Relaxed structures from a DFT study of interstitial Al at the C core of the 90° Shockley partial in SiC (F-43m)

They can include metastable forms and reference structures, such as a clean host or a free molecule. Learned potentials proposed many of the starting structures, and made any amorphous part.

The defect in the dipole's cell (AlC288Si288, net moment 0.9 μB), relaxed in r2SCAN:
577
Lattice="15.0888 -15.1411 0.0158 16.9147 15.1411 -0.0209 0 0 12.3218" pbc="T T T"
C 15.721 -12.931 0.021
Si 17.471 -12.286 0.019
C 12.05 -10.432 0.025
C 17.399 -10.402 0.012
Si 13.845 -9.783 0.017
C 8.444 -7.879 0.022
C 13.819 -7.891 0.012
Si 15.605 -7.257 0.008
Si 10.243 -7.234 0.007
C 15.632 -5.37 0.004
Si 22.669 -4.8 0.009
Si 6.605 -4.696 0.016
Si 12.088 -4.712 0.003
C 22.685 -2.936 0.007
C 27.849 -2.886 0.015
C 6.532 -2.805 0.011
Si 2.891 -2.2 0.018
C 2.641 -0.311 0.04
C 14.282 -0.313 -0.002
Si 0.845 0.317 0.014
Si 6.064 0.361 0.021
Si 23.527 2.751 0.019
Si 29.068 2.814 0.022
Si 12.826 2.904 -0.004
C 18.157 4.73 -0.004
C 23.557 4.671 0.026
C 12.869 4.773 0
Si 19.951 5.348 0
Si 25.349 5.349 -0.001
Si 14.632 5.381 -0.003
C 19.972 7.247 0.002
C 9.342 7.253 -0.01
C 14.639 7.261 0.001
Si 11.103 7.872 0.012
Si 16.405 7.887 -0.002
Si 21.759 7.883 0.008
C 11.077 9.745 0.035
C 16.371 9.775 -0.002
C 21.737 9.784 0
Si 12.828 10.375 0.005
Si 18.137 10.405 -0.004
C 18.046 12.295 -0.008
Si 14.503 12.888 -0.012
Si 24.416 -2.288 0.107
Si 10.913 0.504 0.137
C 27.214 2.12 0.055
C 24.407 -0.446 0.278
Al 25.713 0.704 1.018
Si 8.819 0.508 1.168
C 20.038 -10.366 1.532
C 16.487 -7.89 1.548
C 21.78 -7.876 1.533
Si 18.255 -7.257 1.543
Si 23.551 -7.279 1.542
C 18.27 -5.381 1.54
C 23.544 -5.424 1.546
C 12.963 -5.349 1.549
Si 20.038 -4.772 1.539
Si 9.368 -4.66 1.513
Si 14.765 -4.727 1.545
C 20.09 -2.898 1.533
C 14.864 -2.838 1.544
C 9.409 -2.734 1.452
Si 21.844 -2.324 1.542
Si 16.674 -2.207 1.533
Si 11.334 -2.15 1.526
C 21.923 -0.439 1.516
C 27.086 -0.434 1.534
C 16.91 -0.322 1.518
Si 18.726 0.302 1.485
C 3.271 2.227 1.542
C 13.647 2.224 1.536
C 18.958 2.191 1.52
C 8.453 2.323 1.467
Si 20.788 2.791 1.522
Si 4.993 2.905 1.521
Si 15.425 2.851 1.534
Si 10.205 2.953 1.523
C 15.498 4.74 1.536
C 20.851 4.698 1.536
C 10.223 4.803 1.534
Si 6.704 5.407 1.506
Si 11.992 5.392 1.538
Si 17.277 5.366 1.535
C 22.672 7.243 1.55
C 11.99 7.26 1.547
C 17.295 7.258 1.538
Si 13.751 7.881 1.541
Si 19.076 7.887 1.539
C 13.719 9.761 1.545
C 19.048 9.784 1.539
Si 15.473 10.394 1.541
Si 20.829 10.427 1.539
C 15.391 12.282 1.537
Si 17.135 12.925 1.535
C 16.94 14.818 1.535
C 13.07 -12.944 1.571
Si 14.838 -12.296 1.564
C 14.745 -10.41 1.558
Si 11.173 -9.762 1.569
Si 16.514 -9.772 1.553
C 11.14 -7.869 1.555
Si 7.543 -7.229 1.564
Si 12.939 -7.241 1.554
C 7.552 -5.3 1.552
Si 25.287 -4.776 1.6
C 3.837 -2.817 1.562
Si 26.997 -2.268 1.583
Si 5.621 -2.146 1.574
C 5.353 -0.258 1.619
C 11.752 -0.298 1.587
Si 3.502 0.342 1.573
Si 13.494 0.331 1.554
Si 30.248 0.302 1.553
C 24.405 2.086 1.638
Si 26.419 2.921 1.648
C 26.269 4.749 1.56
Si 22.654 5.321 1.564
C 25.253 -2.887 1.662
Si 23.59 0.132 1.833
C 9.094 -0.276 2.893
Si 8.604 -2.104 3.024
Si 7.586 2.952 3.016
C 7.586 4.807 3.041
C 15.73 -12.929 3.106
Si 17.48 -12.286 3.102
C 12.075 -10.404 3.105
C 17.403 -10.403 3.093
Si 13.857 -9.768 3.101
Si 19.157 -9.76 3.083
C 8.443 -7.875 3.106
C 13.828 -7.881 3.092
C 19.131 -7.89 3.081
Si 15.61 -7.252 3.088
Si 20.894 -7.274 3.076
Si 10.24 -7.221 3.095
C 15.635 -5.367 3.085
C 20.894 -5.419 3.077
C 10.256 -5.301 3.076
Si 22.66 -4.847 3.081
Si 12.078 -4.7 3.089
Si 17.415 -4.739 3.081
Si 6.656 -4.638 3.099
C 22.656 -3.022 3.071
C 17.503 -2.855 3.078
C 27.873 -2.896 3.111
C 12.157 -2.804 3.096
C 6.652 -2.672 3.097
Si 2.885 -2.201 3.098
Si 14.012 -2.189 3.088
Si 19.28 -2.237 3.076
C 2.652 -0.309 3.1
C 14.283 -0.308 3.107
C 19.459 -0.347 3.07
C 29.457 -0.327 3.115
Si 0.861 0.32 3.095
Si 16.084 0.322 3.08
Si 21.217 0.251 3.054
Si 27.666 0.283 3.081
Si 10.866 0.35 3.089
C 21.657 2.136 3.084
C 11.017 2.243 3.057
C 16.282 2.211 3.071
C 27.313 2.198 3.118
C 5.83 2.353 3.073
Si 18.081 2.838 3.064
Si 29.098 2.848 3.101
Si 12.791 2.86 3.071
C 12.848 4.744 3.076
C 18.161 4.733 3.072
C 23.558 4.662 3.118
Si 9.348 5.408 3.068
Si 14.621 5.367 3.076
Si 19.957 5.353 3.075
Si 25.348 5.356 3.118
C 9.342 7.265 3.074
C 14.632 7.251 3.08
C 19.981 7.259 3.078
Si 11.106 7.871 3.087
Si 16.401 7.881 3.079
Si 21.773 7.9 3.085
C 11.088 9.737 3.105
C 16.369 9.77 3.08
C 21.768 9.824 3.079
Si 12.838 10.371 3.093
Si 18.134 10.403 3.079
C 18.043 12.293 3.077
Si 14.505 12.915 3.087
Si 24.335 -2.334 3.236
Si 6.027 0.502 3.221
Si 23.542 2.734 3.191
C 23.787 -0.506 3.7
Si 8.117 0.513 4.253
C 22.258 -0.512 4.396
C 14.75 -10.404 4.641
C 20.036 -10.363 4.633
Si 11.161 -9.769 4.647
Si 16.517 -9.769 4.635
C 11.142 -7.87 4.632
C 16.49 -7.886 4.629
C 21.78 -7.877 4.617
Si 18.259 -7.254 4.622
Si 23.549 -7.278 4.63
Si 7.543 -7.226 4.646
Si 12.937 -7.243 4.631
C 12.965 -5.352 4.625
C 18.278 -5.378 4.62
C 23.543 -5.422 4.632
C 7.551 -5.301 4.639
Si 20.049 -4.771 4.616
Si 9.365 -4.662 4.628
Si 14.766 -4.728 4.625
C 20.114 -2.899 4.611
C 3.82 -2.835 4.632
C 14.867 -2.843 4.623
C 9.402 -2.735 4.622
Si 21.882 -2.34 4.599
Si 26.974 -2.264 4.629
Si 16.671 -2.206 4.618
Si 5.587 -2.147 4.635
C 26.782 -0.364 4.555
C 16.899 -0.32 4.622
Si 13.427 0.343 4.643
Si 18.683 0.313 4.608
Si 30.257 0.315 4.643
C 3.265 2.228 4.633
C 13.634 2.226 4.616
C 18.941 2.203 4.608
C 8.444 2.324 4.55
Si 15.421 2.849 4.611
Si 20.767 2.819 4.61
Si 4.989 2.911 4.625
Si 10.2 2.907 4.595
C 15.495 4.738 4.615
C 20.842 4.717 4.618
C 26.288 4.719 4.635
C 10.219 4.774 4.603
Si 22.647 5.334 4.643
Si 6.705 5.403 4.593
Si 11.986 5.381 4.617
Si 17.276 5.364 4.613
C 11.987 7.252 4.625
C 17.293 7.255 4.618
C 22.669 7.252 4.628
Si 13.751 7.872 4.622
Si 19.074 7.882 4.619
C 13.723 9.747 4.626
C 19.045 9.776 4.618
Si 15.474 10.392 4.623
Si 20.823 10.418 4.618
C 15.395 12.28 4.624
Si 17.138 12.927 4.623
C 16.961 14.823 4.629
C 13.077 -12.931 4.662
Si 14.841 -12.291 4.652
Si 25.298 -4.81 4.666
C 25.277 -2.951 4.708
Si 11.291 -2.151 4.652
C 5.18 -0.285 4.689
C 11.569 -0.266 4.693
Si 3.441 0.333 4.66
C 24.576 2.138 4.722
Si 26.359 2.82 4.671
Si 25.003 0.257 4.9
C 7.836 -0.284 5.962
Si 21.466 0.258 6.021
Si 19.311 -2.223 6.141
Si 8.326 -2.138 6.097
C 19.597 -0.339 6.088
Si 27.58 0.264 6.112
C 21.683 2.156 6.12
C 5.882 2.256 6.149
Si 18.073 2.844 6.148
Si 7.596 2.937 6.103
C 7.584 4.792 6.127
Si 9.349 5.391 6.143
C 9.342 7.246 6.15
C 15.731 -12.927 6.193
Si 17.477 -12.282 6.186
C 12.062 -10.413 6.185
C 17.404 -10.396 6.175
Si 13.845 -9.773 6.181
Si 19.156 -9.741 6.166
C 8.443 -7.881 6.185
C 13.823 -7.883 6.173
C 19.138 -7.869 6.163
Si 15.608 -7.252 6.169
Si 20.906 -7.254 6.158
Si 10.241 -7.237 6.172
C 15.636 -5.365 6.165
C 20.921 -5.382 6.159
C 10.269 -5.329 6.156
Si 22.694 -4.789 6.171
Si 6.605 -4.695 6.178
Si 12.086 -4.713 6.165
Si 17.421 -4.734 6.16
C 22.744 -2.905 6.164
C 27.85 -2.909 6.17
C 6.533 -2.805 6.173
C 12.186 -2.824 6.162
C 17.518 -2.847 6.155
Si 2.893 -2.2 6.185
Si 14.019 -2.196 6.162
C 2.65 -0.311 6.214
C 14.275 -0.312 6.163
C 29.384 -0.337 6.156
Si 0.858 0.321 6.197
Si 16.067 0.325 6.15
Si 6.067 0.361 6.183
C 16.273 2.214 6.153
C 27.282 2.161 6.191
C 11.073 2.35 6.151
Si 23.538 2.755 6.208
Si 29.062 2.835 6.18
Si 12.825 2.904 6.156
C 18.155 4.734 6.155
C 23.552 4.679 6.181
C 12.868 4.774 6.159
Si 25.351 5.337 6.177
Si 14.632 5.381 6.158
Si 19.949 5.352 6.159
C 19.971 7.25 6.161
C 14.638 7.26 6.163
Si 11.105 7.86 6.169
Si 16.405 7.885 6.16
Si 21.759 7.884 6.167
C 11.081 9.725 6.191
C 16.372 9.772 6.163
C 21.738 9.785 6.16
Si 12.83 10.36 6.163
Si 18.138 10.403 6.161
C 18.049 12.292 6.162
Si 14.483 12.906 6.157
Si 24.514 -2.324 6.303
Si 10.913 0.503 6.298
C 25.046 -0.5 6.718
Si 8.819 0.507 7.329
C 26.581 -0.492 7.491
C 9.409 -2.735 7.614
C 22.129 -0.385 7.599
Si 18.733 0.31 7.646
C 8.453 2.322 7.628
C 13.064 -12.937 7.732
Si 14.829 -12.294 7.728
C 14.743 -10.407 7.72
C 20.037 -10.367 7.694
Si 11.134 -9.802 7.723
Si 16.512 -9.77 7.714
C 11.129 -7.889 7.715
C 16.49 -7.886 7.709
C 21.776 -7.882 7.694
Si 12.929 -7.252 7.714
Si 18.259 -7.25 7.703
Si 23.546 -7.295 7.703
Si 7.545 -7.231 7.725
C 12.96 -5.354 7.711
C 18.282 -5.371 7.699
C 23.538 -5.448 7.706
C 7.552 -5.3 7.714
Si 20.055 -4.756 7.697
Si 9.368 -4.661 7.675
Si 14.763 -4.729 7.706
C 20.13 -2.873 7.685
C 3.84 -2.819 7.725
C 14.864 -2.838 7.705
Si 21.9 -2.278 7.687
Si 26.959 -2.329 7.713
Si 11.332 -2.151 7.688
Si 16.677 -2.204 7.694
Si 5.623 -2.146 7.736
C 11.75 -0.298 7.75
C 16.914 -0.318 7.68
Si 3.512 0.342 7.737
Si 13.49 0.332 7.718
Si 30.192 0.309 7.698
C 3.274 2.227 7.706
C 13.646 2.225 7.698
C 18.953 2.199 7.678
Si 26.267 2.726 7.723
Si 20.783 2.803 7.679
Si 4.995 2.905 7.683
Si 15.423 2.853 7.696
Si 10.205 2.95 7.684
C 15.496 4.741 7.699
C 20.847 4.707 7.696
C 26.246 4.663 7.71
C 10.223 4.8 7.695
Si 22.651 5.33 7.72
Si 6.702 5.403 7.667
Si 11.991 5.388 7.7
Si 17.277 5.367 7.697
C 22.669 7.25 7.709
C 11.988 7.254 7.71
C 17.295 7.257 7.701
Si 13.749 7.877 7.704
Si 19.076 7.885 7.701
C 13.715 9.756 7.709
C 19.05 9.781 7.701
Si 15.469 10.393 7.702
Si 20.83 10.425 7.701
C 15.379 12.28 7.698
Si 17.123 12.926 7.697
C 16.907 14.819 7.698
Si 25.287 -4.84 7.769
C 25.257 -2.998 7.845
C 5.36 -0.258 7.782
C 24.375 2.104 7.791
Si 23.877 0.229 7.946
C 9.093 -0.277 9.055
Si 21.308 0.259 9.138
Si 19.154 -9.761 9.244
C 19.129 -7.891 9.242
Si 15.605 -7.256 9.248
Si 20.891 -7.277 9.236
C 15.635 -5.369 9.244
C 20.892 -5.421 9.236
C 10.255 -5.307 9.237
Si 22.657 -4.854 9.237
Si 12.077 -4.704 9.25
Si 17.419 -4.736 9.238
C 22.656 -3.032 9.221
C 17.515 -2.851 9.232
Si 14.013 -2.19 9.248
Si 19.3 -2.227 9.222
Si 8.603 -2.105 9.186
C 19.519 -0.338 9.198
C 29.29 -0.339 9.197
Si 0.858 0.32 9.238
Si 16.086 0.323 9.239
Si 27.403 0.259 9.156
C 21.649 2.15 9.237
C 11.017 2.242 9.219
C 16.282 2.213 9.233
C 27.246 2.159 9.246
C 5.832 2.352 9.235
Si 18.082 2.839 9.226
Si 29.039 2.819 9.237
Si 7.586 2.949 9.178
Si 12.791 2.86 9.233
C 12.848 4.744 9.24
C 18.161 4.733 9.234
C 7.584 4.804 9.202
Si 25.348 5.328 9.249
Si 9.347 5.403 9.231
Si 14.621 5.367 9.239
Si 19.957 5.353 9.238
C 9.339 7.257 9.237
C 14.631 7.251 9.243
C 19.982 7.259 9.241
Si 16.401 7.88 9.24
Si 21.773 7.9 9.246
C 16.368 9.767 9.239
C 21.769 9.823 9.241
Si 18.134 10.4 9.238
C 18.041 12.29 9.233
Si 14.468 12.911 9.228
C 15.725 -12.929 9.265
Si 17.477 -12.286 9.263
C 12.052 -10.426 9.262
C 17.4 -10.404 9.253
Si 13.838 -9.782 9.256
C 8.443 -7.888 9.263
C 13.821 -7.891 9.252
Si 10.237 -7.231 9.251
Si 6.657 -4.64 9.26
C 27.84 -2.893 9.269
C 12.156 -2.807 9.257
C 6.653 -2.674 9.259
Si 2.884 -2.203 9.256
C 2.651 -0.31 9.254
C 14.284 -0.307 9.268
Si 10.865 0.35 9.251
Si 23.51 2.764 9.308
C 23.544 4.682 9.279
Si 11.106 7.856 9.257
C 11.084 9.711 9.282
Si 12.824 10.364 9.254
Si 24.334 -2.357 9.374
Si 6.03 0.502 9.384
C 23.803 -0.53 9.729
Si 8.117 0.513 10.417
C 22.265 -0.527 10.504
Si 21.874 -2.35 10.742
Si 18.711 0.309 10.746
Si 30.222 0.304 10.722
C 8.445 2.324 10.713
C 16.937 14.82 10.746
C 13.042 -12.947 10.803
Si 14.822 -12.3 10.804
C 14.738 -10.414 10.798
C 20.034 -10.365 10.793
Si 11.15 -9.783 10.798
Si 16.509 -9.775 10.793
C 11.138 -7.88 10.793
C 16.484 -7.892 10.789
C 21.776 -7.881 10.777
Si 18.254 -7.258 10.782
Si 23.544 -7.281 10.791
Si 7.544 -7.23 10.801
Si 12.933 -7.25 10.79
C 12.964 -5.357 10.785
C 18.272 -5.381 10.78
C 23.532 -5.426 10.794
C 7.552 -5.304 10.799
Si 20.043 -4.774 10.774
Si 25.284 -4.81 10.831
Si 9.365 -4.663 10.787
Si 14.766 -4.731 10.784
C 20.106 -2.901 10.764
C 3.819 -2.836 10.791
C 14.87 -2.844 10.78
C 9.402 -2.736 10.783
Si 26.939 -2.27 10.802
Si 11.292 -2.152 10.813
Si 16.677 -2.207 10.772
Si 5.586 -2.148 10.795
C 26.717 -0.37 10.763
C 5.179 -0.285 10.848
C 16.916 -0.322 10.771
Si 3.439 0.332 10.815
Si 13.429 0.343 10.804
C 3.264 2.226 10.791
C 13.635 2.226 10.778
C 18.945 2.2 10.768
Si 15.422 2.848 10.773
Si 20.768 2.808 10.767
Si 26.318 2.805 10.791
Si 4.988 2.909 10.785
Si 10.2 2.907 10.758
C 15.495 4.738 10.777
C 20.844 4.71 10.784
C 26.279 4.704 10.795
C 10.219 4.774 10.767
Si 22.645 5.337 10.802
Si 6.703 5.401 10.753
Si 11.986 5.38 10.783
Si 17.277 5.363 10.776
C 11.987 7.249 10.794
C 17.294 7.254 10.779
C 22.668 7.253 10.793
Si 13.749 7.875 10.785
Si 19.074 7.881 10.781
C 13.717 9.754 10.788
C 19.045 9.775 10.778
Si 15.471 10.391 10.777
Si 20.823 10.417 10.779
C 15.386 12.279 10.766
Si 17.131 12.925 10.768
C 25.243 -2.948 10.876
C 11.569 -0.267 10.854
C 24.54 2.146 10.852
Si 24.848 0.248 10.964
C 7.835 -0.284 12.124
C 19.588 -0.349 12.24
Si 21.465 0.229 12.172
Si 27.752 0.182 12.24
Si 19.152 -9.745 12.325
C 19.131 -7.876 12.323
Si 20.898 -7.261 12.318
C 20.904 -5.396 12.32
C 10.27 -5.329 12.316
Si 17.416 -4.739 12.32
C 17.512 -2.852 12.314
C 12.188 -2.824 12.321
Si 14.022 -2.197 12.32
Si 19.301 -2.231 12.297
Si 8.326 -2.138 12.258
C 29.495 -0.355 12.281
Si 16.077 0.322 12.304
C 21.691 2.134 12.288
C 16.276 2.211 12.313
C 5.882 2.257 12.31
C 11.074 2.351 12.313
Si 18.077 2.838 12.308
Si 7.596 2.938 12.265
C 7.584 4.795 12.287
Si 9.349 5.395 12.305
